Y3Pt (Pnma), (001)-oriented surface, 16.1 Å film / HISS / computed band gap: 0.00 eV
ZrNbRuC (P-6m2) / DFT (PBEsol) / elastic constant C33: 406.3 GPa / elastic constant C44: 54.76 GPa / Poisson's ratio (Hill average): 0.331 / longitudinal speed of sound in a polycrystal: 6.225 km/s / transverse speed of sound in a polycrystal: 3.131 km/s / elastic Debye temperature: 431.0 K
LaAuZn2 (Cmcm) / r2SCAN meta-GGA / formation energy: -0.57 eV per atom
pentavanadium octasulfide (V5S8) (C2/m), bromine dopant on a sulfur site (site 2 of 3), 1 in 16 / DFT (PBEsol) (remark: doubtful: the moment doesn't fit the electron count, so bands are partly filled on this k-mesh) / density of states within about 0.4 eV of the Fermi level: 0.638 states/eV per atom / spin polarisation near the Fermi level: 19.86 % / net spin moment of the cell: 3.421 μB / largest spin moment on one atom: 1.462 μB